* Rh$_2$TaMg(100) surface in I4/mmm, 4.2-Å-thick slab: PET-OMAD-S (machine-learned potential) surface energy σ 1.70 J/m²
* MnZrGe(010) surface in Pnma, 3.7-Å-thick slab: SCAN+rVV10 (remark: doubtful: it includes the strain energy of another functional's geometry) surface energy σ 2.07 J/m²
* ordered Cd$_{0.5}$Hg$_{0.5}$S(100) surface in P$\bar{4}$m2, 6.2-Å-thick slab: LDA (remark: doubtful: it includes the strain energy of another functional's geometry) surface energy σ 0.47 J/m²
* MoRu3Si2 in P4/mmm, (101) surface, 11.0 Å film: PET-OMAD-S (machine-learned potential) surface energy σ 2.80 J/m²
* fluorite-type Sn$_2$Pt(110) surface, 6.8-Å-thick slab: MACE-MPA-0 (machine-learned potential) surface energy σ 0.60 J/m²
* Sc$_6$SiTe$_5$(010) surface in C2/m, 6.1-Å-thick slab: SevenNet-0 (machine-learned potential) surface energy σ 0.66 J/m²
* ordered Mg$_{0.5}$Zn$_{0.5}$O(100) surface in P$\bar{4}$m2, 8.1-Å-thick slab: PBEsol surface energy σ 1.22 J/m²
* VLaO$_4$(001) surface in I4$_1$/a, 11.9-Å-thick slab: r²SCAN surface energy σ 0.73 J/m²